Simulation summary

Crystal & Case & Functional & Remark & Static sublimation energy (no vibrations) [kJ/mol] & Sublimation enthalpy at 298 K (estimated as the static energy minus 2RT) [kJ/mol] \\
\hline
solid Co(C8H15N2O)2 (C8H15N2O has SMILES CC([O-])=C(C)N=NC(C)(C)C) & molecular solid, SG P21212, 6 f.u./primitive cell & r2SCAN+rVV10//rev-vdW-DF2 & the same calculation in rev-vdW-DF2 missed its lab check on differences between like compounds & 136.3 & 131.4 \\